First-principles data

According to r²SCAN, MgTi2In3 in P4/mmm has a permittivity at 633 nm (ε1) of 6.1 and a permittivity at 633 nm (ε2) of 28. According to r²SCAN, SrYZn2 in P4/mmm has a permittivity at 633 nm (ε1) of -0.93 and a permittivity at 633 nm (ε2) of 14.